- ordered Hf0.5Ti0.5O2(010) in P2_12_12, 7.6 Å thick layer: rVV10 electron affinity (EA) 4.10 eV